{"formula": "PbTiCa2O6", "sg": "P4/mmm, No. 123", "xc": "DFT-PBE", "heat of formation [eV atom⁻¹]": -2.20}
{"formula": "Ti2SnS6", "sg": "P-3m1, No. 164", "xc": "rev-vdW-DF2", "heat of formation [eV atom⁻¹]": -1.15}
{"formula": "Ga3In3N4Sb2", "sg": "P3m1, No. 156", "xc": "PET-OMat-S (machine-learned potential)", "heat of formation [eV atom⁻¹]": 0.02}
{"formula": "GaAlIn2Sb3As", "sg": "Cm, No. 8", "xc": "PBEsol+D3(BJ)", "remark": "doubtful: it includes the strain energy of another functional's geometry", "heat of formation [eV atom⁻¹]": -0.04}
{"formula": "NiTi2VSi4", "sg": "Pm, No. 6", "xc": "DFT-PBEsol", "remark": "doubtful: it includes the strain energy of another functional's geometry", "heat of formation [eV atom⁻¹]": -0.52}
{"formula": "2H-SiGe", "xc": "SCAN", "heat of formation [eV atom⁻¹]": 0.04}
{"formula": "Na2K2PBr", "sg": "P4mm, No. 99", "xc": "MS2", "remark": "doubtful: it includes the strain energy of another functional's geometry", "heat of formation [eV atom⁻¹]": -0.81}
{"formula": "H2O", "sg": "C2221, No. 20", "xc": "rev-vdW-DF2", "heat of formation [eV atom⁻¹]": -1.02, "lab value": "H2O (ice I (hexagonal), P63/mmc): formation enthalpy = -1.0113 eV/atom (273 K)"}
{"formula": "YScGaN3", "sg": "Imm2", "xc": "DFT-PBE", "heat of formation [eV atom⁻¹]": -1.08}
{"formula": "AuNaC2N2", "sg": "R-3, No. 148", "xc": "SevenNet-0 (machine-learned potential)", "heat of formation [eV atom⁻¹]": -0.11}
{"formula": "Pd2Ni5", "sg": "C2/m", "case": "spins ferromagnetic", "xc": "DFT (LDA)", "remark": "doubtful: it includes the strain energy of another functional's geometry", "heat of formation [eV atom⁻¹]": 0.06}
{"formula": "cubic PbBaO3", "sg": "Pm-3m, No. 221", "xc": "DFT (LDA)", "remark": "doubtful: it includes the strain energy of another functional's geometry", "heat of formation [eV atom⁻¹]": -2.04}